Computed values

With TASK, we obtain for a sheet of ordered Sn0.5Ge0.5S0.75Se1.25 (remark: doubtful) an ionization energy of 6.50 eV.

With DFT (PBEsol), we obtain for CdPb2SeTe2 (110) (#12) (8.3 Å thick film) an ionization energy of 4.73 eV.

Calculations on SnPb3S4 (10-10) (#166) (6.0 Å thick film) with DFT (r2SCAN) yield an ionization energy of 4.41 eV.

Calculations on Li3As (0001) (#194) (11.7 Å thick film) with DFT (PBEsol) yield an ionization energy of 2.96 eV.

Calculations on AlNaH4 (101) (#88) (9.0 Å thick film) with HISS yield an ionization energy of 6.89 eV.

With PBEsol+D3, we obtain for Zn3Cd2MgS6 (10-10) (#157) (17.6 Å thick film) an ionization energy of 6.10 eV.

With DFT (PBEsol), we obtain for YLiS2 (100) (#141) (10.8 Å thick film) an ionization energy of 5.38 eV.

Calculations on VTi2O6 (100) (#58) (4.7 Å thick film) with DFT (r2SCAN) yield an ionization energy of 5.66 eV.